Computed values

Dissolved Ti in WSi2 (I4/mmm) (rich limits set by the pure elements or spontaneous vacancies, ignoring other compounds) was studied in optB86b-vdW on r2SCAN geometries (remark: not checked against measurements; may not be converged with the cell's size; this route is in doubt), where its equilibrium activation energy of diffusion as an interstitial, from its most stable site (W-rich) equals 7.68 eV and its equilibrium activation energy of diffusion as an interstitial, from its most stable site (Si-rich) equals 8.60 eV.

Dissolved Ta in Ti5Si3 (P6_3/mcm, hexagonal) (rich limits set by the pure elements or spontaneous vacancies, ignoring other compounds) was studied in DFT (r2SCAN) (remark: not checked against measurements), where its equilibrium activation energy of diffusion as an interstitial, from its most stable site (Ti-rich) equals 3.93 eV and its equilibrium activation energy of diffusion as an interstitial, from its most stable site (Si-rich) equals 5.23 eV.

Dissolved Pt in TaSi2 (P6_222, hexagonal) (rich limits set by the pure elements or spontaneous vacancies, ignoring other compounds) was studied in optB86b-vdW on r2SCAN geometries (remark: not checked against measurements), where its equilibrium activation energy of diffusion as an interstitial, from its most stable site (Ta-rich) equals 4.58 eV and its equilibrium activation energy of diffusion as an interstitial, from its most stable site (Si-rich) equals 3.90 eV.